crystal	theory	result
OCHNCHC(O)O on the (111) surface of copper	rev-vdW-DF2	r(C–C) within the adsorbate 1.48 Å
Ni(C2H5)Cl on Al/Ni-terminated NiAl(110)	rev-vdW-DF2	r(C–C) within the adsorbate 1.53 Å; intramolecular Ni–Cl bond length of the adsorbed species 2.19 Å